Calculated properties

GaSbO$_3$ (space group Pnma) was studied in HSE06+D3, where its average volume per atom equals 12.0 Å³/atom. Ni2GaSi (space group Fm-3m) was studied in DFT (r2SCAN), where its magnetic moment equals 0.00 μ_B/atom. Within DFT (r2SCAN), a MgYO(100) slab (space group Cmce) (remark: on the Y side of (100), next to Y) is found to have a r2SCAN energy of H$_2$ fragments coadsorbed on neighboring sites of -1.70 eV and a r²SCAN transition state energy for dissociative chemisorption of H$_2$ of 0.05 eV. Within DFT (r2SCAN), a Ni$_2$HoB$_2$(110) slab (space group C2/c) (no spin) is found to have a vacuum work function of 2.80 eV. Within r2SCAN+rVV10, Cs2Sb2TeS3 (space group P-1) is found to have a bulk modulus B$_0$ of 17 GPa. a LuCeLaPN$_5$(102) slab (space group Fmmm) was studied in DFT (r2SCAN), where its specific surface energy equals 1.74 J/m^2. Within r2SCAN+rVV10, CdAs$_2$O$_6$ (space group P$\bar{3}$1m) is found to have a DOS effective mass of electrons m$_{de}$ of 0.29 m₀, a valence-band DOS effective mass of 7.30 m₀, a smallest splitting between the lowest and next conduction bands near the conduction band minimum of 2.86 eV, a smallest principal value of the conduction-band effective mass tensor of 0.28 m₀, a heaviest principal electron mass of 0.34 m₀ and an energy separation between the CBM and the opposite-spin conduction band edge of 0.00 eV. The (150) surface of BaMgO2 (space group Cmcm) was studied in DFT (r2SCAN), where its specific surface energy equals 0.82 J/m^2.